DFT results

- Sc at the Σ7 (321)[-111] symmetric tilt grain boundary in bcc Mo, 1 solute atom per 0.93 nm²: r2SCAN (remark: this method missed its lab check) segregation energy from a substitutional site in bulk Mo (negative if bound) (most stable site) -0.76 eV
- Ru at the Mo/TaN coincidence phase boundary, (110) plane of Mo against the Ta-terminated (0001) plane of WC-type TaN, substitutional at the Mo site under greatest compression, 1.05 nm² per solute, 15:14 supercell matching, rotation 0.4°, in-plane strain in TaN of 1.4% and -0.7%: r2SCAN (remark: not checked against measurements; an idealized interface, with no sites tried inside the TaN) segregation energy from a substitutional site in bulk Mo (negative if bound) 0.00 eV
- interfacial Pd in the Mo(110)/SiO2(0001) coincidence interface (crystalline SiO2, α-quartz structure, O-terminated), most stable interstitial configuration, interfacial area of 1.19 nm² per solute, 17:6 surface-cell matching, rotated 4.7°, strains of -0.9% and -4.3% applied to SiO2: r2SCAN (remark: not checked against measurements; an idealized interface, with no sites tried inside the SiO2; the partner has distorted) segregation energy from a substitutional site in bulk Mo (negative if bound) -1.71 eV
- Ar at the coincidence interface of Mo(110) with TiN(001), one solute atom per 0.84 nm², matched at 12:10 surface cells, rotated by 26.2°, TiN strained by -1.9% and -4.1%: r2SCAN (remark: not checked against measurements; an idealized interface, with no sites tried inside the TiN) segregation energy from a substitutional site in bulk Mo (negative if bound) (most stable site) -3.51 eV
- In at the coincidence interface of Mo(110) with β-Si3N4(0001), substituting on the most compressed Mo site, one solute atom per 1.05 nm², matched at 15:2 surface cells, rotated by 19.5°, Si3N4 strained by 3.6% and 1.5%: r2SCAN (remark: not checked against measurements; an idealized interface, with no sites tried inside the Si3N4) segregation energy from a substitutional site in bulk Mo (negative if bound) 0.68 eV